DFT results

Ca2MgZn3 (R-3m, #166); DFT-r2SCAN; Ca 3d contribution to N(E_F) in states per eV per Ca atom: 0.81; Zn 3d contribution to N(E_F) in states per eV per Zn atom: 0.007
Ti3CBi (Cmcm, #63); DFT-r2SCAN; Ti 3d contribution to N(E_F) in states per eV per Ti atom: 0.85; C 2p contribution to N(E_F) in states per eV per C atom: 0.030; Bi 6s contribution to N(E_F) in states per eV per Bi atom: 0.008; Bi 6p contribution to N(E_F) in states per eV per Bi atom: 0.16
Mo8Cr (I4/mmm, #139); DFT-r2SCAN; Mo 4d contribution to N(E_F) in states per eV per Mo atom: 0.38; Cr 3d contribution to N(E_F) in states per eV per Cr atom: 0.50
SrMg6Ge2 (P4/mmm, #123); DFT-r2SCAN; Sr 4d contribution to N(E_F) in states per eV per Sr atom: 0.29; Ge 4s contribution to N(E_F) in states per eV per Ge atom: 0.051; Ge 4p contribution to N(E_F) in states per eV per Ge atom: 0.34
YMgPt2 (P4/mmm, #123); DFT-r2SCAN; Y 4d contribution to N(E_F) in states per eV per Y atom: 0.34; Pt 5d contribution to N(E_F) in states per eV per Pt atom: 0.21
Ce3Ru4Ge13 (P4_2mc, #105); DFT-r2SCAN; Ce 5d contribution to N(E_F) in states per eV per Ce atom: 0.22; Ce 4f contribution to N(E_F) in states per eV per Ce atom: 1.17; Ru 4d contribution to N(E_F) in states per eV per Ru atom: 0.37; Ge 4s contribution to N(E_F) in states per eV per Ge atom: 0.031; Ge 4p contribution to N(E_F) in states per eV per Ge atom: 0.26
Zr6NbRh2 (C2/m, #12); DFT-r2SCAN; Zr 4d contribution to N(E_F) in states per eV per Zr atom: 0.78; Nb 4d contribution to N(E_F) in states per eV per Nb atom: 0.90; Rh 4d contribution to N(E_F) in states per eV per Rh atom: 0.31
Zr3Ti4 (P63/m); DFT-r2SCAN; Zr 4d contribution to N(E_F) in states per eV per Zr atom: 0.85; Ti 3d contribution to N(E_F) in states per eV per Ti atom: 1.11